Calculations on MnYCsTe3 (Cmcm, No. 63) with r²SCAN yield a Néel temperature T_N of 94 K, a magnetic transition temperature (MFA) of 192 K, a Weiss temperature θ_W of -230 K, a bandwidth of spin-wave excitations of 23 meV and a spin-wave velocity along the fastest direction of 15 km/s.